Relaxed structures from a DFT study of MoH2Cp2 adsorbed on Si-terminated tetragonal MoSi2(112) precovered with 3.6 N(CH3)2 per nm²

They can include metastable forms and reference structures, such as a clean host or a free molecule. Learned potentials proposed many of the starting structures, and made any amorphous part.

A slab (C22H48Mo33N6Si80), relaxed in rev-vdW-DF2 with the first 64 atoms held:
189
Lattice="12.8556 0 0 -0.0108 12.8556 0 0 0 30" pbc="T T F"
Si 0.033 0.033 6
Si 6.461 0.033 6
Si 3.244 3.247 6
Si 9.672 3.247 6
Si 0.028 6.461 6
Si 6.456 6.461 6
Si 3.239 9.675 6
Si 9.667 9.675 6
Si 4.03 0.817 6.673
Si 10.458 0.817 6.673
Si 0.814 4.031 6.673
Si 7.242 4.031 6.673
Si 4.025 7.245 6.673
Si 10.453 7.245 6.673
Si 0.808 10.459 6.673
Si 7.236 10.459 6.673
Mo 1.63 1.631 7.321
Mo 8.058 1.631 7.321
Mo 4.841 4.845 7.321
Mo 11.269 4.845 7.321
Mo 1.624 8.059 7.321
Mo 8.052 8.059 7.321
Mo 4.836 11.273 7.321
Mo 11.263 11.273 7.321
Si 5.657 2.445 7.968
Si 12.085 2.445 7.968
Si 2.44 5.659 7.968
Si 8.868 5.659 7.968
Si 5.652 8.873 7.968
Si 12.079 8.873 7.968
Si 2.435 12.087 7.968
Si 8.863 12.087 7.968
Si 0.015 0.015 8.641
Si 6.443 0.015 8.641
Si 3.226 3.229 8.641
Si 9.654 3.229 8.641
Si 0.01 6.443 8.641
Si 6.438 6.443 8.641
Si 3.221 9.657 8.641
Si 9.649 9.657 8.641
Mo 4.042 0.829 9.289
Mo 10.47 0.829 9.289
Mo 0.826 4.043 9.289
Mo 7.253 4.043 9.289
Mo 4.037 7.257 9.289
Mo 10.465 7.257 9.289
Mo 0.82 10.471 9.289
Mo 7.248 10.471 9.289
Si 1.642 1.643 9.937
Si 8.069 1.643 9.937
Si 4.853 4.857 9.937
Si 11.281 4.857 9.937
Si 1.636 8.071 9.937
Si 8.064 8.071 9.937
Si 4.847 11.285 9.937
Si 11.275 11.285 9.937
Si 5.639 2.427 10.609
Si 12.066 2.427 10.609
Si 2.422 5.641 10.609
Si 8.85 5.641 10.609
Si 5.633 8.855 10.609
Si 12.061 8.855 10.609
Si 2.417 12.069 10.609
Si 8.845 12.069 10.609
Mo 0.014 0.022 11.244
Mo 3.224 3.231 11.242
Mo 3.228 9.653 11.246
Mo 6.442 0.011 11.253
Mo 9.66 3.228 11.266
Mo 0.009 6.445 11.254
Mo 6.442 6.447 11.258
Mo 9.651 9.656 11.265
Si 0.797 4.033 11.833
Si 4.026 0.812 11.859
Si 10.454 0.805 11.861
Si 7.231 4.031 11.855
Si 4.02 7.246 11.865
Si 10.441 7.25 11.859
Si 7.238 10.444 11.878
Si 0.8 10.451 11.862
Si 1.651 1.615 12.702
Si 8.063 1.633 12.75
Si 11.264 4.836 12.721
Si 4.855 4.852 12.748
Si 4.842 11.277 12.739
Si 1.644 8.067 12.772
Si 8.054 8.065 12.771
Si 11.279 11.284 12.798
Mo 5.626 2.42 13.104
Mo 2.407 5.62 13.137
Mo 8.845 5.628 13.149
Mo 2.409 12.052 13.124
Mo 8.826 12.056 13.147
Mo 12.052 2.406 13.166
Mo 5.621 8.842 13.169
Mo 12.063 8.848 13.156
Si 0.086 0.025 13.825
Si 6.461 0.08 13.837
Si 3.315 3.224 13.825
Si 0.054 6.449 13.829
Si 6.49 6.443 13.836
Si 3.286 9.672 13.824
Si 9.673 3.222 13.852
Si 9.681 9.683 13.855
Si 0.908 3.846 14.258
Si 7.286 3.882 14.437
Si 10.541 7.079 14.39
Si 4.019 0.714 14.475
Si 10.472 0.675 14.48
Si 4.056 7.051 14.49
Si 0.896 10.288 14.479
Si 7.088 10.508 14.508
H 1.742 1.255 15.97
H 2.148 5.808 16.145
N 10.706 0.596 16.228
N 3.796 0.847 16.215
N 7.088 3.814 16.193
H 5.237 4.816 16.169
N 3.974 6.836 16.224
H 10.746 7.245 16.207
N 1.052 10.272 16.216
N 7.03 10.781 16.238
H 10.757 11.335 16.195
H 8.644 8.534 16.274
H 2.83 11.407 16.296
H 8.57 12.214 16.269
H 5.082 3.069 16.43
H 10.926 2.654 16.549
H 12.078 4.318 16.531
H 7.621 6.045 16.515
H 12.219 9.043 16.481
H 5.243 9.728 16.484
C 2.535 1.347 16.729
H 7.57 1.776 16.695
H 8.922 2.94 16.718
C 5.71 3.95 16.655
H 9.802 5.258 16.663
H 0.28 6.749 16.719
H 5.831 7.687 16.668
H 5.736 0.309 16.783
H 12.248 12.116 16.779
C 11.141 12.183 16.784
H 12.393 1.708 16.919
C 7.853 2.822 16.933
C 2.891 6.137 16.881
C 2.202 10.775 16.94
C 11.281 1.702 16.96
H 2.605 2.418 17.021
C 7.98 11.599 16.96
C 0.183 9.491 17.062
C 6.019 10.205 17.095
C 4.789 0.626 17.239
C 4.958 7.278 17.184
C 8.626 7.94 17.188
C 8.077 6.636 17.305
H 2.82 9.939 17.33
C 12.031 4.947 17.416
H 3.261 5.24 17.421
C 12.628 6.232 17.526
H 0.765 8.685 17.548
H 2.22 0.775 17.622
H 2.405 6.791 17.63
H 8.672 10.981 17.563
H 5.705 4.114 17.75
H 5.543 10.988 17.709
H 7.458 12.275 17.664
H 4.981 1.534 17.843
H 5.29 6.434 17.817
Mo 10.319 6.43 17.761
H 6.446 9.461 17.793
H 1.878 11.38 17.81
H 10.791 12.076 17.829
H 4.544 8.051 17.861
H 12.598 10.108 17.872
H 4.444 12.693 17.942
H 10.983 1.64 18.025
H 7.706 2.972 18.02
C 9.197 8.316 18.437
C 8.269 6.182 18.649
C 11.372 4.647 18.659
H 9.684 9.261 18.662
C 12.365 6.752 18.816
H 10.869 3.722 18.916
H 7.912 5.243 19.06
H 12.68 7.716 19.202
C 8.961 7.231 19.352
C 11.589 5.774 19.52
H 9.233 7.225 20.403
H 11.245 5.86 20.546

A slab (C22H48Mo33N6Si80), relaxed in rev-vdW-DF2 with the first 64 atoms held:
189
Lattice="12.8556 0 0 -0.0108 12.8556 0 0 0 30" pbc="T T F"
Si 0.033 0.033 6
Si 6.461 0.033 6
Si 3.244 3.247 6
Si 9.672 3.247 6
Si 0.028 6.461 6
Si 6.456 6.461 6
Si 3.239 9.675 6
Si 9.667 9.675 6
Si 4.03 0.817 6.673
Si 10.458 0.817 6.673
Si 0.814 4.031 6.673
Si 7.242 4.031 6.673
Si 4.025 7.245 6.673
Si 10.453 7.245 6.673
Si 0.808 10.459 6.673
Si 7.236 10.459 6.673
Mo 1.63 1.631 7.321
Mo 8.058 1.631 7.321
Mo 4.841 4.845 7.321
Mo 11.269 4.845 7.321
Mo 1.624 8.059 7.321
Mo 8.052 8.059 7.321
Mo 4.836 11.273 7.321
Mo 11.263 11.273 7.321
Si 5.657 2.445 7.968
Si 12.085 2.445 7.968
Si 2.44 5.659 7.968
Si 8.868 5.659 7.968
Si 5.652 8.873 7.968
Si 12.079 8.873 7.968
Si 2.435 12.087 7.968
Si 8.863 12.087 7.968
Si 0.015 0.015 8.641
Si 6.443 0.015 8.641
Si 3.226 3.229 8.641
Si 9.654 3.229 8.641
Si 0.01 6.443 8.641
Si 6.438 6.443 8.641
Si 3.221 9.657 8.641
Si 9.649 9.657 8.641
Mo 4.042 0.829 9.289
Mo 10.47 0.829 9.289
Mo 0.826 4.043 9.289
Mo 7.253 4.043 9.289
Mo 4.037 7.257 9.289
Mo 10.465 7.257 9.289
Mo 0.82 10.471 9.289
Mo 7.248 10.471 9.289
Si 1.642 1.643 9.937
Si 8.069 1.643 9.937
Si 4.853 4.857 9.937
Si 11.281 4.857 9.937
Si 1.636 8.071 9.937
Si 8.064 8.071 9.937
Si 4.847 11.285 9.937
Si 11.275 11.285 9.937
Si 5.639 2.427 10.609
Si 12.066 2.427 10.609
Si 2.422 5.641 10.609
Si 8.85 5.641 10.609
Si 5.633 8.855 10.609
Si 12.061 8.855 10.609
Si 2.417 12.069 10.609
Si 8.845 12.069 10.609
Mo 0.021 0.015 11.245
Mo 6.442 0.02 11.227
Mo 3.226 3.228 11.232
Mo 9.655 3.233 11.261
Mo 0.007 6.443 11.271
Mo 6.439 6.441 11.267
Mo 3.22 9.663 11.253
Mo 9.652 9.656 11.263
Si 4.021 0.808 11.833
Si 10.453 0.799 11.867
Si 0.803 4.03 11.864
Si 7.24 4.032 11.854
Si 4.008 7.248 11.87
Si 10.45 7.241 11.867
Si 0.807 10.447 11.864
Si 7.24 10.447 11.866
Si 1.629 1.643 12.72
Si 8.072 1.648 12.739
Si 11.261 4.837 12.746
Si 4.847 4.855 12.733
Si 8.042 8.062 12.745
Si 4.84 11.278 12.713
Si 1.635 8.062 12.806
Si 11.267 11.286 12.787
Mo 5.623 2.419 13.116
Mo 12.051 2.409 13.145
Mo 2.414 5.616 13.134
Mo 5.629 8.858 13.133
Mo 8.816 12.058 13.14
Mo 8.833 5.627 13.173
Mo 12.063 8.855 13.162
Mo 2.398 12.053 13.164
Si 0.022 0.067 13.818
Si 6.465 0.088 13.779
Si 9.677 3.244 13.848
Si 3.27 3.271 13.796
Si 6.455 6.474 13.849
Si 3.266 9.673 13.835
Si 9.646 9.7 13.844
Si 0.038 6.44 13.861
Si 3.979 0.806 14.281
Si 10.397 7.257 14.405
Si 10.311 0.807 14.492
Si 0.842 3.856 14.47
Si 7.212 3.935 14.459
Si 4.053 7.119 14.48
Si 0.688 10.489 14.502
Si 6.951 10.595 14.49
H 0.728 1.576 16.13
H 2.069 8.124 16.14
N 10.382 0.677 16.237
N 1.157 3.64 16.192
H 4.959 3.664 16.152
N 7.061 3.755 16.204
N 3.947 7.186 16.235
H 10.657 7.627 16.205
N 0.756 10.626 16.244
N 6.687 10.843 16.207
H 9.73 11.538 16.18
H 7.561 7.469 16.307
H 5.461 9.139 16.336
H 2.148 12.205 16.264
H 2.015 5.545 16.406
H 7.666 12.713 16.352
H 11.435 4.622 16.463
H 12.229 9.075 16.541
H 2.392 1.976 16.638
H 11.315 2.531 16.588
H 9.12 3.733 16.616
H 9.134 9.61 16.566
C 1.327 2.294 16.706
H 9.362 5.903 16.714
H 5.706 6.105 16.651
H 0.103 6.802 16.704
H 5.726 2.204 16.827
C 5.797 3.311 16.766
H 3.062 4.207 16.917
C 2.014 4.568 16.901
C 2.862 7.897 16.871
C 5.706 10.04 16.914
C 6.964 12.08 16.914
C 10.252 12.228 16.858
C 8.177 3.371 17.044
C 1.597 11.562 16.964
C 11.011 1.626 17.13
C 0.035 9.734 17.12
H 4.77 10.616 17.067
H 11.252 11.809 17.076
H 6.028 12.656 17.073
H 8.241 2.269 17.152
C 4.882 6.612 17.175
C 8.063 7.767 17.225
H 3.198 8.861 17.308
C 11.519 5.224 17.363
C 8.885 8.923 17.368
C 12.355 6.371 17.499
H 11.91 1.188 17.601
H 2.335 11.029 17.598
H 0.988 12.204 17.633
H 2.422 7.297 17.692
H 0.732 9.114 17.715
H 1.029 2.24 17.77
H 5.678 3.716 17.789
H 4.382 5.863 17.822
Mo 10.111 6.961 17.777
H 5.311 7.385 17.841
H 12.267 10.295 17.845
H 9.69 12.291 17.809
H 1.681 4.686 17.95
H 6.084 9.74 17.911
H 7.4 11.872 17.911
H 10.323 1.909 17.951
H 8.068 3.814 18.053
C 7.994 7.098 18.498
C 10.85 5.004 18.618
H 7.383 6.232 18.738
C 9.36 8.979 18.696
C 12.209 6.887 18.806
H 10.203 4.17 18.866
H 10.033 9.731 19.102
H 12.699 7.77 19.206
C 8.81 7.856 19.402
C 11.28 6.047 19.502
H 10.974 6.168 20.537
H 8.967 7.635 20.454

A slab (C22H48Mo33N6Si80), relaxed in rev-vdW-DF2 with the first 64 atoms held:
189
Lattice="12.8556 0 0 -0.0108 12.8556 0 0 0 30" pbc="T T F"
Si 0.033 0.033 6
Si 6.461 0.033 6
Si 3.244 3.247 6
Si 9.672 3.247 6
Si 0.028 6.461 6
Si 6.456 6.461 6
Si 3.239 9.675 6
Si 9.667 9.675 6
Si 4.03 0.817 6.673
Si 10.458 0.817 6.673
Si 0.814 4.031 6.673
Si 7.242 4.031 6.673
Si 4.025 7.245 6.673
Si 10.453 7.245 6.673
Si 0.808 10.459 6.673
Si 7.236 10.459 6.673
Mo 1.63 1.631 7.321
Mo 8.058 1.631 7.321
Mo 4.841 4.845 7.321
Mo 11.269 4.845 7.321
Mo 1.624 8.059 7.321
Mo 8.052 8.059 7.321
Mo 4.836 11.273 7.321
Mo 11.263 11.273 7.321
Si 5.657 2.445 7.968
Si 12.085 2.445 7.968
Si 2.44 5.659 7.968
Si 8.868 5.659 7.968
Si 5.652 8.873 7.968
Si 12.079 8.873 7.968
Si 2.435 12.087 7.968
Si 8.863 12.087 7.968
Si 0.015 0.015 8.641
Si 6.443 0.015 8.641
Si 3.226 3.229 8.641
Si 9.654 3.229 8.641
Si 0.01 6.443 8.641
Si 6.438 6.443 8.641
Si 3.221 9.657 8.641
Si 9.649 9.657 8.641
Mo 4.042 0.829 9.289
Mo 10.47 0.829 9.289
Mo 0.826 4.043 9.289
Mo 7.253 4.043 9.289
Mo 4.037 7.257 9.289
Mo 10.465 7.257 9.289
Mo 0.82 10.471 9.289
Mo 7.248 10.471 9.289
Si 1.642 1.643 9.937
Si 8.069 1.643 9.937
Si 4.853 4.857 9.937
Si 11.281 4.857 9.937
Si 1.636 8.071 9.937
Si 8.064 8.071 9.937
Si 4.847 11.285 9.937
Si 11.275 11.285 9.937
Si 5.639 2.427 10.609
Si 12.066 2.427 10.609
Si 2.422 5.641 10.609
Si 8.85 5.641 10.609
Si 5.633 8.855 10.609
Si 12.061 8.855 10.609
Si 2.417 12.069 10.609
Si 8.845 12.069 10.609
Mo 3.228 3.233 11.237
Mo 0.01 6.444 11.247
Mo 6.439 6.445 11.244
Mo 0.013 0.021 11.258
Mo 6.446 0.016 11.268
Mo 9.661 3.228 11.26
Mo 3.219 9.655 11.255
Mo 9.638 9.663 11.262
Si 0.807 4.02 11.824
Si 4.039 0.808 11.879
Si 10.455 0.804 11.855
Si 7.231 4.021 11.868
Si 4.016 7.243 11.851
Si 10.454 7.234 11.869
Si 0.794 10.458 11.86
Si 7.228 10.458 11.879
Si 1.629 1.635 12.716
Si 8.052 1.642 12.742
Si 11.255 4.866 12.739
Si 8.029 8.071 12.72
Si 4.863 4.867 12.761
Si 1.628 8.065 12.752
Si 4.832 11.287 12.765
Si 11.274 11.271 12.78
Mo 2.406 5.622 13.132
Mo 8.825 5.629 13.138
Mo 5.6 8.833 13.142
Mo 12.049 8.845 13.122
Mo 2.409 12.066 13.125
Mo 5.624 2.425 13.157
Mo 12.056 2.413 13.166
Mo 8.84 12.069 13.166
Si 0.057 0.014 13.842
Si 3.239 3.29 13.79
Si -0.001 6.525 13.848
Si 6.471 6.502 13.83
Si 3.247 9.699 13.838
Si 9.636 9.713 13.839
Si 6.436 0.085 13.869
Si 9.652 3.283 13.852
Si 0.689 4.106 14.251
Si 10.358 0.873 14.388
Si 3.64 0.985 14.514
Si 7.106 4.06 14.49
Si 3.965 7.13 14.459
Si 10.192 7.36 14.451
Si 0.851 10.322 14.451
Si 6.977 10.57 14.498
H 10.771 0.743 16.148
N 7.069 4.221 16.223
N 3.882 7.071 16.2
N 10.404 7.322 16.198
N 0.754 10.273 16.203
N 3.408 1.075 16.25
H 10.411 5.224 16.26
H 2.43 5.553 16.26
H 8.269 5.951 16.319
H 8.064 8.645 16.282
N 6.951 10.444 16.255
H 11.83 11.396 16.28
H 9.138 11.855 16.33
H 3.491 3.171 16.447
H 11.739 3.655 16.439
H 5.311 8.576 16.422
H 2.316 8.896 16.433
H 10.642 9.396 16.442
H 3.137 11.851 16.375
H 0.306 1.42 16.535
H 5.744 2.613 16.451
H 5.706 12.115 16.539
H 7.607 1.15 16.638
H 9.561 2.529 16.846
H 11.957 5.99 16.76
C 10.847 6.081 16.793
C 3.028 6.168 16.946
H 12.064 8.427 16.906
C 10.957 8.454 16.91
C 12.678 11.106 16.92
C 3.253 2.279 17.041
C 6.156 3.45 17.032
C 7.698 5.283 16.977
C 4.724 7.887 17.044
C 7.674 9.409 16.971
C 1.674 9.546 17.044
C 3.093 12.74 17.018
C 6.049 11.221 17.081
C 11.853 3.045 17.329
H 0.293 12.036 17.284
C 9.024 12.407 17.263
C 8.227 0.713 17.417
C 12.637 1.855 17.386
H 2.214 2.386 17.405
H 5.321 4.082 17.389
H 5.153 10.639 17.376
H 6.935 5.891 17.502
H 8.526 9.827 17.539
H 2.08 12.798 17.457
H 3.629 5.497 17.592
H 2.336 6.728 17.606
H 5.419 7.264 17.639
H 2.324 10.216 17.644
H 8.38 4.866 17.744
H 7.023 8.897 17.702
Mo 10.382 1.38 17.779
H 4.123 8.48 17.76
H 1.125 8.901 17.762
H 12.281 10.569 17.803
H 3.912 2.263 17.931
H 6.663 3.05 17.927
H 10.539 6.037 17.854
H 3.804 12.614 17.859
H 10.606 8.449 17.961
H 6.548 11.558 18.009
C 9.685 12.145 18.488
C 11.27 3.274 18.627
C 12.536 1.322 18.692
H 10.374 11.327 18.679
C 8.367 1.184 18.768
H 10.678 4.131 18.93
H 0.141 0.406 19.051
H 7.836 2.011 19.226
C 9.287 0.297 19.424
C 11.696 2.192 19.459
H 9.595 0.359 20.464
H 11.44 2.057 20.507

A slab (C22H48Mo33N6Si80), relaxed in rev-vdW-DF2 with the first 64 atoms held:
189
Lattice="12.8556 0 0 -0.0108 12.8556 0 0 0 30" pbc="T T F"
Si 0.033 0.033 6
Si 6.461 0.033 6
Si 3.244 3.247 6
Si 9.672 3.247 6
Si 0.028 6.461 6
Si 6.456 6.461 6
Si 3.239 9.675 6
Si 9.667 9.675 6
Si 4.03 0.817 6.673
Si 10.458 0.817 6.673
Si 0.814 4.031 6.673
Si 7.242 4.031 6.673
Si 4.025 7.245 6.673
Si 10.453 7.245 6.673
Si 0.808 10.459 6.673
Si 7.236 10.459 6.673
Mo 1.63 1.631 7.321
Mo 8.058 1.631 7.321
Mo 4.841 4.845 7.321
Mo 11.269 4.845 7.321
Mo 1.624 8.059 7.321
Mo 8.052 8.059 7.321
Mo 4.836 11.273 7.321
Mo 11.263 11.273 7.321
Si 5.657 2.445 7.968
Si 12.085 2.445 7.968
Si 2.44 5.659 7.968
Si 8.868 5.659 7.968
Si 5.652 8.873 7.968
Si 12.079 8.873 7.968
Si 2.435 12.087 7.968
Si 8.863 12.087 7.968
Si 0.015 0.015 8.641
Si 6.443 0.015 8.641
Si 3.226 3.229 8.641
Si 9.654 3.229 8.641
Si 0.01 6.443 8.641
Si 6.438 6.443 8.641
Si 3.221 9.657 8.641
Si 9.649 9.657 8.641
Mo 4.042 0.829 9.289
Mo 10.47 0.829 9.289
Mo 0.826 4.043 9.289
Mo 7.253 4.043 9.289
Mo 4.037 7.257 9.289
Mo 10.465 7.257 9.289
Mo 0.82 10.471 9.289
Mo 7.248 10.471 9.289
Si 1.642 1.643 9.937
Si 8.069 1.643 9.937
Si 4.853 4.857 9.937
Si 11.281 4.857 9.937
Si 1.636 8.071 9.937
Si 8.064 8.071 9.937
Si 4.847 11.285 9.937
Si 11.275 11.285 9.937
Si 5.639 2.427 10.609
Si 12.066 2.427 10.609
Si 2.422 5.641 10.609
Si 8.85 5.641 10.609
Si 5.633 8.855 10.609
Si 12.061 8.855 10.609
Si 2.417 12.069 10.609
Si 8.845 12.069 10.609
Mo 3.227 3.23 11.246
Mo 0.014 6.445 11.238
Mo 3.222 9.658 11.245
Mo 0.013 0.023 11.259
Mo 6.449 0.004 11.263
Mo 9.66 3.227 11.257
Mo 6.435 6.441 11.255
Mo 9.649 9.66 11.268
Si 0.803 4.025 11.824
Si 4.019 0.818 11.867
Si 10.446 0.812 11.854
Si 7.241 4.015 11.86
Si 4.022 7.238 11.852
Si 10.442 7.254 11.88
Si 0.797 10.447 11.866
Si 7.235 10.451 11.879
Si 1.651 1.619 12.741
Si 11.272 4.843 12.713
Si 4.845 4.85 12.748
Si 4.847 11.251 12.723
Si 11.272 11.27 12.746
Si 8.053 1.642 12.778
Si 1.644 8.084 12.765
Si 8.066 8.055 12.764
Mo 5.626 2.414 13.121
Mo 2.403 5.625 13.134
Mo 8.845 5.631 13.125
Mo 5.612 8.822 13.143
Mo 2.403 12.045 13.136
Mo 12.054 2.416 13.165
Mo 12.057 8.841 13.155
Mo 8.844 12.066 13.167
Si 6.494 0.005 13.843
Si 3.307 3.22 13.846
Si 9.648 3.273 13.842
Si 0.068 6.458 13.793
Si 6.477 6.475 13.839
Si 3.275 9.696 13.834
Si 0.06 0.02 13.851
Si 9.716 9.65 13.868
Si 0.888 3.907 14.252
Si 10.481 0.757 14.386
Si 7.071 4.091 14.449
Si 4.132 0.566 14.451
Si 10.618 6.846 14.517
Si 3.903 7.195 14.462
Si 7.347 10.205 14.499
Si 0.811 10.356 14.484
H 1.963 0.81 16.213
N 4.064 0.773 16.197
H 10.373 1.165 16.157
H 8.093 2.149 16.239
N 7.023 3.963 16.198
N 3.857 7.112 16.203
N 0.956 10.304 16.218
H 2.353 5.645 16.271
H 8.6 6.377 16.347
N 10.685 6.604 16.252
N 7.229 10.184 16.256
H 5.42 11.283 16.289
H 2.661 11.536 16.339
H 8.671 12.339 16.333
H 5.352 8.554 16.416
H 12.26 8.909 16.398
H 6.133 0.996 16.479
H 0.452 2.214 16.498
H 11.028 3.559 16.524
H 5.694 5.56 16.466
H 12.78 6.649 16.477
H 8.907 8.947 16.537
H 10.887 10.879 16.588
H 2.744 2.337 16.749
H 12.21 0.025 16.83
C 2.816 1.226 16.77
C 5.186 1.312 16.935
H 5.165 2.418 16.945
C 7.854 3.007 16.887
C 2.966 6.249 16.955
C 9.48 6.311 17.002
C 4.667 7.966 17.041
C 0.24 9.314 16.985
C 2.005 10.939 16.985
C 6.197 10.91 16.974
C 6.326 4.887 17.062
C 11.874 6.464 17.069
C 8.018 9.296 17.085
H 8.81 3.449 17.212
H 0.909 8.48 17.272
C 9.239 12.231 17.256
C 12.669 2.307 17.369
C 11.454 3.05 17.389
H 9.515 5.292 17.43
H 7.44 8.404 17.398
C 10.432 11.466 17.383
H 11.95 5.443 17.485
H 2.632 10.177 17.491
H 6.615 11.774 17.523
H 3.536 5.562 17.612
H 2.293 6.842 17.605
H 4.039 8.662 17.632
H 7.015 5.504 17.675
H 5.701 10.265 17.721
Mo 11.033 0.783 17.781
H 2.741 0.904 17.825
H 7.34 2.627 17.791
H 5.666 4.341 17.768
H 9.355 7.015 17.847
H 5.264 7.374 17.762
H 1.576 11.595 17.767
H 11.861 7.166 17.926
H 12.697 9.744 17.922
H 5.162 0.948 17.982
H 8.364 9.808 18.003
C 8.976 0.004 18.495
H 8.135 0.659 18.706
C 0.022 1.73 18.672
C 10.883 2.933 18.678
C 10.912 11.599 18.732
H 0.89 1.168 19
H 9.946 3.37 19.011
H 11.761 11.088 19.172
C 9.998 12.472 19.414
C 11.758 2.123 19.473
H 11.603 1.868 20.518
H 10.057 12.761 20.459

A slab (C22H48Mo33N6Si80), relaxed in rev-vdW-DF2 with the first 64 atoms held:
189
Lattice="12.8556 0 0 -0.0108 12.8556 0 0 0 30" pbc="T T F"
Si 0.033 0.033 6
Si 6.461 0.033 6
Si 3.244 3.247 6
Si 9.672 3.247 6
Si 0.028 6.461 6
Si 6.456 6.461 6
Si 3.239 9.675 6
Si 9.667 9.675 6
Si 4.03 0.817 6.673
Si 10.458 0.817 6.673
Si 0.814 4.031 6.673
Si 7.242 4.031 6.673
Si 4.025 7.245 6.673
Si 10.453 7.245 6.673
Si 0.808 10.459 6.673
Si 7.236 10.459 6.673
Mo 1.63 1.631 7.321
Mo 8.058 1.631 7.321
Mo 4.841 4.845 7.321
Mo 11.269 4.845 7.321
Mo 1.624 8.059 7.321
Mo 8.052 8.059 7.321
Mo 4.836 11.273 7.321
Mo 11.263 11.273 7.321
Si 5.657 2.445 7.968
Si 12.085 2.445 7.968
Si 2.44 5.659 7.968
Si 8.868 5.659 7.968
Si 5.652 8.873 7.968
Si 12.079 8.873 7.968
Si 2.435 12.087 7.968
Si 8.863 12.087 7.968
Si 0.015 0.015 8.641
Si 6.443 0.015 8.641
Si 3.226 3.229 8.641
Si 9.654 3.229 8.641
Si 0.01 6.443 8.641
Si 6.438 6.443 8.641
Si 3.221 9.657 8.641
Si 9.649 9.657 8.641
Mo 4.042 0.829 9.289
Mo 10.47 0.829 9.289
Mo 0.826 4.043 9.289
Mo 7.253 4.043 9.289
Mo 4.037 7.257 9.289
Mo 10.465 7.257 9.289
Mo 0.82 10.471 9.289
Mo 7.248 10.471 9.289
Si 1.642 1.643 9.937
Si 8.069 1.643 9.937
Si 4.853 4.857 9.937
Si 11.281 4.857 9.937
Si 1.636 8.071 9.937
Si 8.064 8.071 9.937
Si 4.847 11.285 9.937
Si 11.275 11.285 9.937
Si 5.639 2.427 10.609
Si 12.066 2.427 10.609
Si 2.422 5.641 10.609
Si 8.85 5.641 10.609
Si 5.633 8.855 10.609
Si 12.061 8.855 10.609
Si 2.417 12.069 10.609
Si 8.845 12.069 10.609
Mo 3.224 9.656 11.245
Mo 9.653 9.655 11.242
Mo 0.015 0.012 11.256
Mo 6.442 0.012 11.257
Mo 3.225 3.234 11.265
Mo 9.653 3.235 11.258
Mo 0.016 6.445 11.25
Mo 6.444 6.445 11.251
Si 4.011 7.238 11.841
Si 10.439 7.239 11.838
Si 4.02 0.818 11.88
Si 10.446 0.818 11.879
Si 0.807 4.028 11.87
Si 7.234 4.028 11.866
Si 0.807 10.454 11.86
Si 7.232 10.454 11.859
Si 1.644 1.619 12.749
Si 1.629 8.07 12.742
Si 8.057 8.068 12.742
Si 4.841 11.27 12.742
Si 11.27 11.27 12.739
Si 8.073 1.622 12.753
Si 4.859 4.837 12.756
Si 11.288 4.837 12.751
Mo 5.642 2.419 13.138
Mo 12.069 2.416 13.136
Mo 5.62 8.846 13.142
Mo 12.047 8.845 13.142
Mo 2.401 12.044 13.142
Mo 8.828 12.041 13.138
Mo 2.405 5.626 13.16
Mo 8.832 5.622 13.162
Si 0.078 0.031 13.838
Si 6.508 0.029 13.839
Si 9.724 3.211 13.843
Si 0.071 6.453 13.841
Si 6.496 6.453 13.844
Si 3.261 9.672 13.829
Si 9.692 9.67 13.823
Si 3.286 3.214 13.853
Si 4.059 7.129 14.285
Si 10.493 7.124 14.28
Si 4.159 0.549 14.495
Si 10.575 0.529 14.494
Si 0.872 3.835 14.489
Si 7.309 3.836 14.481
Si 0.832 10.312 14.482
Si 7.278 10.296 14.481
N 4.122 0.591 16.246
N 10.528 0.561 16.243
H 2.129 1.287 16.241
H 11.558 3.57 16.249
N 7.25 4.029 16.212
N 0.745 4.092 16.222
N 0.847 10.243 16.219
N 7.308 10.198 16.218
H 8.472 1.035 16.252
H 5.474 9.174 16.326
H 11.885 9.19 16.324
H 5.345 3.152 16.351
H 9.127 4.968 16.398
H 9.142 11.224 16.44
H 2.654 11.312 16.432
H 2.724 4.757 16.527
H 12.549 0.055 16.568
H 6.041 12.658 16.566
H 11.891 5.263 16.724
C 12.265 4.217 16.79
H 1.484 6.004 16.819
C 9.359 1.123 16.9
C 2.99 1.193 16.923
C 6.003 3.821 16.925
C 1.712 4.92 16.929
C 8.178 4.873 16.944
C 6.321 9.444 16.971
C 12.698 9.525 16.984
C 8.436 10.623 17.03
C 1.945 10.727 17.037
C 5.218 0.249 17.13
C 11.702 0.521 17.096
H 9.497 2.198 17.139
H 5.466 4.782 17.086
H 7.772 5.897 17.09
H 3.228 2.209 17.303
H 12.01 1.528 17.433
H 6.754 8.512 17.386
H 8.979 9.748 17.443
H 0.276 8.635 17.483
H 2.494 9.883 17.503
H 5.603 1.13 17.682
H 2.676 0.577 17.786
H 9.152 0.591 17.848
H 5.939 10.044 17.819
H 12.267 10.177 17.769
H 6.195 3.378 17.92
H 12.269 3.933 17.857
H 8.379 4.442 17.942
H 8.09 11.233 17.886
H 1.566 11.37 17.855
H 4.878 12.358 17.881
H 1.704 4.673 18.006
H 11.485 12.771 18
H 1.005 2.234 18.602
H 3.903 4.051 18.82
C 0.92 2.12 19.679
C 3.924 4.001 19.903
H 2.46 0.553 20.179
H 12.105 3.52 20.208
H 4.611 1.9 20.33
C 1.684 1.234 20.517
C 12.832 2.778 20.525
H 3.33 6.075 20.507
H 1.33 4.701 20.627
C 4.298 2.87 20.709
C 3.648 5.079 20.798
Mo 2.155 3.321 21.165
C 1.217 1.365 21.872
C 0.158 2.32 21.857
C 4.238 3.255 22.094
C 3.838 4.624 22.13
H 1.599 4.037 22.596
H 1.561 0.806 22.736
H 12.45 2.654 22.722
H 4.498 2.644 22.952
H 3.689 5.215 23.027
